First-principles data

Task: estimate the DFT-r2SCAN result for W2Ge3 (C2/m).
Answer: density 11.41 g/cm^3, mean NN distance 2.550 Å, lattice parameter along the a axis 13.14 Å, b-axis length 3.210 Å, lattice constant c 9.572 Å and cell angle beta (conventional cell) 122.4 degrees

Q: What does DFT-r2SCAN give for Al6PSb5 (Pmmm) (at p = 4.5 GPa)?
A: The volume is 19.7 Å³/atom.

Q: What does r2SCAN+SOC give for YScNb2Si2 (Ima2)?
A: The density of states within about 0.4 eV of the Fermi energy is 0.718 states/eV per atom.

Q: What does DFT-r2SCAN give for Y2BiTe (Imma)?
A: The volume is 30.5 Å³/atom.

Q: What does DFT-r2SCAN give for FeB-type HfSi (Pnma)?
A: The θD^el is 412.3 K.

Task: estimate the HSE06+D3(BJ) result for VS2 (R3m) (at 0.5 GPa).
Answer: net spin moment 0.33 μB per atom

Task: estimate the PET-OMat-S (machine-learned potential) result for K2CaMn2Te4 (Cm).
Answer: lowest optical phonon frequency at Γ (imaginary shown as negative) 44.22 cm⁻¹

Task: estimate the SG4 result for ordered Mg0.25Cd0.75Se0.25Te0.75 (R3m).
Answer: volume 32.2 Å³/atom

Task: estimate the DFT-r2SCAN result for Co2Cu5Ni5 (C2/m) ((001) biaxial strain, ε∥ = +1.5%, ε⊥ = 0) (remark: doubtful: the average over energy may be far from the value at the Fermi level itself, and can even change the other way).
Answer: density of states within about 0.4 eV of the Fermi energy 0.860 states/eV per atom

Task: estimate the PBEsol+SOC result for Ta2Co3NiSi4 (C222).
Answer: net spin moment 0.03 μB per atom

Q: What does PET-MAD-S 1.6 (machine-learned potential) give for CaLaInSn (Amm2)?
A: The formation energy from the elements is -0.76 eV atom⁻¹.

Task: estimate the DFT-PBEsol result for PbAgTeF (P4/nmm).
Answer: total (electronic + ionic) dielectric constant 62.6